Simulation summary

Li6CuB4O10 (space group P-1) was studied in r2SCAN meta-GGA, where its enthalpy of formation equals -2.33 eV atom⁻¹.

ordered GeTe0.8Se0.2 (space group C2/m) was studied in r²SCAN+rVV10, where its enthalpy of formation equals -0.04 eV atom⁻¹.